{"compound": "chalcopyrite CuAlS2", "method": "r2SCAN", "optical dielectric constant": 6.00, "lattice contribution to the static dielectric constant": 1.92, "index of refraction (n)": 2.45, "linear birefringence": 0.021, "reflectance R (hν < E_g)": 0.177, "electronic contribution to the polarizability [Å³ per formula unit]": 11.0, "lab value": "refractive index 2.4 (chalcopyrite)"}
{"compound": "SrAu2Al2", "space_group": "P4/nmm", "method": "r2SCAN", "root-mean-square Fermi velocity [×10⁶ m/s]": 0.69, "logarithmic moment ω_ln of the Eliashberg function [meV]": 9.4, "coupling-weighted RMS phonon energy [meV]": 16, "λ⟨ω²⟩ [meV²]": 140, "energy below which phonons contribute 50% of the EPC constant λ [meV]": 8.0, "ħω_max [meV]": 34}